DD-PBE0 on HSE06 geometries predicts that the Sc_Al–Ca_Al complex in wurtzite aluminum nitride (charge +1, spin 1, about Cs symmetry, nucleus: Al with 4 N at 1.85 to 1.94 Å, 1.94 Å from the atom with the most spin, mean of 2 alike) has a quadrupole coupling constant CQ(²⁷Al) of 9.53 MHz and an integrated spin magnetization in the atom's Voronoi volume of -0.001 electrons.

r2SCAN on HSE06 geometries gives the Si_Al–La_Al complex in sapphire (alumina) (charge 0, spin 1/2, about C1 symmetry, nucleus: Al with 6 O at 1.71 to 2.05 Å, 3.91 Å from the atom with the most spin) (remark: this charge is never the stable one) a quadrupole coupling constant CQ(²⁷Al) of -13.8 MHz and an integrated spin magnetization in the atom's Voronoi volume of 0.010 electrons.